First-principles data

Formula	Symmetry	System	Theory	Remark	Result
the gas-phase reaction Mn(EtCp)2 → Mn(EtCp) + EtCp	-	-	PBE0-D3(BJ)	a ground state's spin is unsure	shortest Mn-C distance to the leaving ligand in the reactant 2.065 Å; longest Mn-C distance to the leaving ligand in the reactant 2.164 Å; total Wiberg-Mayer bond order to the leaving ligand 1.44; Bader charge on the leaving ligand in the reactant -0.46 e; electronic dissociation energy to unrelaxed fragments 360 kJ/mol
wurtzite zinc oxide	-	Cu-for-Zn substitution complexed with a Zn vacancy, charge 0, spin 3/2, about C1 symmetry, nucleus: Zn with 4 O at 1.94 to 2.00 Å, 5.63 Å from the atom with the most spin	HSE06	sensitive to the k-mesh; the isotropic part lacks core polarization	isotropic ⁶⁷Zn hyperfine coupling a -5.99 MHz; axial ⁶⁷Zn hyperfine coupling b (A∥ = a + 2b) -0.55 MHz
hcp Ru(0001) / melt-quenched Ti2ON (thickness ≈ 10 Å) / hcp Ru(0001) trilayer	-	average of 3 small cells, bottom to top, close-packed directions parallel	r2SCAN + Landauer transport	this method missed its lab check on sharp joins of pure metals; a learned potential made the glass; the film is partly ordered	specific resistance 5.95 fΩ m²
4H-SiC	P63mc	C on Si's site next to F on C's site, 4H polytype, charge 0, Cs symmetry, local vibrational mode: the only one, mostly of atoms other than the defect's C and F, in a phonon gap	r²SCAN	-	share of the mode's kinetic energy (on a C 1.57 Å from the defect's C) 0.44; share of the mode's kinetic energy (on a nearby C, the higher in share of 2 such) 0.15; share of the mode's kinetic energy (on a nearby C, the lower in share of 2 such) 0.09; share of the mode's kinetic energy (on the defect's C) 0.04
gas-phase reaction e + MnO(OH)2 → Mn(OH)2 + O⁺ + 2e	-	-	PBE0-D3(BJ)//ωB97X-D3(BJ)	not checked against measurements; the double hybrid and the other functionals disagree	thermochemical threshold energy at 0 K 16.82 eV
hydrogenated amorphous silicon carbonitride (SiCN:H) with 21% H (modelled as Si46N32C26H28)	-	one Kr atom, at one cell's bottleneck, in a ring of 11 Si, 5 C and 6 N atoms, centred 1.73 Å from the nearest atom of the undisturbed glass, closest contact Kr to H 2.34 Å	r2SCAN on r2SCAN+rVV10 geometries	not checked against measurements; the glass is a bond-switching model	barrier to permeation (highest point of the easiest path through the glass, relative to the free gas) 1.44 eV
free-standing (110) slab of tetragonal (P42/nmc) HfO2 with 6 cation layers	-	orientation given for a 3.6 × 3.6 × 5.2 Å bulk cell, each surface carrying 1 adsorbed HF per 26 Å²	one-shot HSE06 on r2SCAN+rVV10 orbitals and geometries	this method missed its lab check; it may have no barrier to the lower form; sensitive to the arrangement of H; only metastable; the k-mesh can miss a band edge	ionisation energy (from the bulk band edge, mean of both faces) 8.91 eV
α-gallium nitride	-	native N interstitial, global-minimum configuration found for each charge state	HSE06	not checked against measurements	relaxation volume (charge +1, Fermi level at the valence band top) 13.0 Å³; relaxation volume (charge +1, Fermi level at the conduction band bottom) 19.1 Å³; slope of the formation energy with tensile biaxial strain in the (001) plane (charge +1, Fermi level at the valence band top) -280 meV/%; slope of the formation energy with tensile strain under uniaxial stress along [100] (charge +1, Fermi level at the valence band top, minimum over orientations) -118 meV/%; slope of the formation energy with tensile strain under uniaxial stress along [100] (charge +1, Fermi level at the valence band top, maximum over orientations) -49 meV/%
the gas-phase ion-pair formation e⁻ + Mg(OAc) → Mg⁺ + OAc⁻ + e⁻	-	-	CCSD(T)//ωB97X-D3(BJ)	not checked against measurements	thermochemical threshold energy at 0 K 8.08 eV
amorphous SiO2 with 4.1 OH per nm²	-	reaction [C4H9O3P]H* + Hf(OtBu)4 → [C4H9O3P]Hf(OtBu)3* + tBuOH (Hf(OtBu)4 = tetrakis(tert-butoxo)hafnium) at a full inhibitor layer of butylphosphonic acid (bound by BuPO3H2 + OH* → PC4H10O3* + H2O; 3.4 per nm²), 1.45 nm² cell, gas at 10 Pa	transition-state theory on r2SCAN+rVV10	not checked against measurements; a chelated product may be lower; crowded by its periodic images; from a constrained structure, not a true saddle; one patch of a glass that a learned potential made; the slab has a lower form; the top may be a constrained point on the way into the layer; with estimated vibrations	log10 of the net rate per site in s⁻¹, ignoring competing reactions (150 °C) -2.3; log10 of the net rate per site in s⁻¹, ignoring competing reactions (250 °C) -3.5; log10 of the net rate per site in s⁻¹, ignoring competing reactions (350 °C) -4.2
He + S system (two neutral atoms in free space)	-	lowest electronic state found, head-on collision, vs. center-of-mass energy	scalar-relativistic MP2	not checked against measurements	distance of closest approach (at 1 eV) 1.846 Å; distance of closest approach (at 3 eV) 1.217 Å; distance of closest approach (at 10 eV) 0.928 Å; distance of closest approach (at 30 eV) 0.730 Å; distance of closest approach (at 100 eV) 0.523 Å; distance of closest approach (at 300 eV) 0.3394 Å
bixbyite indium oxide	Ia-3	native O interstitial, charge +1, spin 1/2, about C1 symmetry, nucleus: In with 6 O at 2.12 to 2.24 Å, 4.62 Å from the atom with the most spin	HSE06	the isotropic part lacks core polarization	principal ¹¹⁵In hyperfine value (smallest in size) -6.04 MHz; principal ¹¹⁵In hyperfine value (middle in size) -6.54 MHz; principal ¹¹⁵In hyperfine value (largest in size) -6.57 MHz
0.5 ML O(3-fold hollow)/Mo(110)-(2×1)	-	surface Mo atom (bonded to H, O and 10 Mo, and to Br of the adsorbate; 1.1 Å below the adsorbate-free surface's top heavy atom) beside reacted HBr (split into Br (on Mo) and H (on Mo)), adsorbed at a surface density of 0.89 × 10¹⁴ per cm²	r2SCAN+rVV10	other products may be lower	bond length Mo-H 2.08 Å; bond length Mo-O 2.09 Å; shortest bond length Mo-Mo 2.67 Å; longest bond length Mo-Mo 3.20 Å; bond length Mo-Br (to the adsorbate) 2.64 Å
lone tungsten adatom on a pseudomorphic Nb monolayer film on Ta(110)	-	-	RPBE	not checked against measurements; the added element's arrangement is assumed	hopping diffusion barrier in the easiest direction 0.547 eV
wurtzite polymorph of Zn0.67Mg0.33O missing 6.25% of its lattice oxygen with the resulting vacancies uncompensated	-	fully relaxed Zn32Mg16O45 supercell, one special quasi-random structure	r2SCAN+rVV10	this method missed its lab check	optical permittivity perpendicular to c 3.96; optical permittivity along c 4.06
TiI4 adsorbate on a hydroxylated monoclinic ZrO2(-111) surface with a bridging OH coverage of 4.5 per nm²	-	not dissociated, surface concentration 0.75E14 cm-2	rev-vdW-DF2//r2SCAN+rVV10	not checked against measurements; a bond of the surface opens	adsorption energy (negative if bound) -2.13 eV